Simulation summary

cubic lanthanum ferrite [Pm$\bar{3}$m] | PBEsol (remark: doubtful) | lowest optical phonon at the zone centre (negative if imaginary): 110.9 cm⁻¹
monoclinic MgGeSb$_2$O$_8$ [C2/m] | PBEsol | formation energy: -1.5 eV/atom